Calculated properties

| Compound | Symmetry | Functional | Remark | Result | measured |
|---|---|---|---|---|---|
| Ti5AlMo3Ni3 | Cmm2 | r2SCAN | doubtful: the cell and its end members may not have kept one structure | ΔE_mix vs. P4/mmm Ti2MoNi and P4/mmm Al2MoNi 0.701 meV per atom | - |
| orthorhombic Ag3PtCu2Al2 | Fmmm | r2SCAN+SOC | - | average volume per atom 14.7 A^3/atom | - |
| orthorhombic Ta3Nb5Au2 | Amm2 | HSE06 | - | average volume per atom 17.7 A^3/atom | - |
| monoclinic KNaAg2C4N4 | P2/m | HSE06 | - | computed VBM–CBM gap 4.19 eV | - |
| trigonal Ga5AlN4P2 | P3m1 | BEEF-vdW | - | E_form -0.31 eV per atom | - |
| OsB2 | P63/mmc | PET-OMAD-S (machine-learned potential) | - | Voigt–Reuss–Hill shear modulus 170.6 GPa; Hill Young's modulus E_H 431.1 GPa; stiffness matrix element C11 434.4 GPa; stiffness matrix element C12 165.9 GPa; stiffness matrix element C13 218.8 GPa; stiffness matrix element C33 791.7 GPa | OsB2 (Pmmn): Young's modulus 410 GPa |
| BiAlSe3 | R3m | r2SCAN+D3(BJ) | - | hole effective mass m_h* harmonically averaged over directions 0.492 m0 | - |
| tetragonal SrSnC | P4/nmm | HSE12s | - | stiffness matrix element C33 129.3 GPa; stiffness matrix element C44 35.38 GPa; ν_H 0.197; polycrystalline longitudinal sound velocity 4.317 km s⁻¹; transverse elastic wave velocity in the polycrystal 2.653 km s⁻¹; Debye temperature derived from elastic moduli 305.7 K | - |
| rhombohedral As2S2Te | R3m | LDA | - | average volume per atom 21.4 A^3/atom | - |
| PbF3 | Fm-3m | DD-RSH-CAM | - | computed minimum direct band gap 5.982 eV | - |
| trigonal TiMoCN | P-3m1 | r2SCAN | - | basal-plane resistivity due to electron-phonon scattering at room temperature 36.37 uOhm cm; phonon-limited electrical resistivity ρ_c at room temperature 149.4 uOhm cm; dimensionless electron–phonon coupling λ_el-ph 0.590; electron mean free path λ (300 K) 2.543 nm | - |
| MoWN2 | P-6m2 | RPA@r2SCAN | - | E_form 0.11 eV per atom | - |